Calculations on CoNiSi₂ [P4/mmm, #123] (same cell size and shape as IrCoSi₂) with DFT-PBE yield an average nearest-neighbour interatomic distance of 2.492 Å and a mean distance d_avg of the 14 nearest atoms from the Ni site of 2.682 Å.